Computed values

r2SCAN+rVV10 predicts that tricarbonyl(cycloheptatriene)molybdenum adsorbed on a full inhibitor layer of acetylacetone (enol) (bound by Hacac → C5H7O2* + ½ H2; 2.7 per nm²) on bare W(110) slab (A = 1.48 nm² per cell) has a closest C···H contact, C of the molecule to H of an inhibitor of 2.59 angstrom, a height of the precursor Mo atom above the topmost heavy atom of the undisturbed layer of 3.6 angstrom and a sum of the Bader net atomic charges over the adsorbed molecule of -0.01 e. r2SCAN+rVV10 predicts that (ethylcyclopentadienyl)(pyrrolyl)ruthenium adsorbed on a full inhibitor layer of acetic acid (bound by AcOH → C2H3O2* + ½ H2; 7.6 per nm²), less one molecule per cell, on bare Ru(0001) slab (A = 1.57 nm² per cell) has a closest C···H contact, C of the molecule to H of an inhibitor of 2.52 angstrom, a height of the precursor Ru atom above the topmost heavy atom of the undisturbed layer of 3.2 angstrom and a sum of the Bader net atomic charges over the adsorbed molecule of 0.02 e.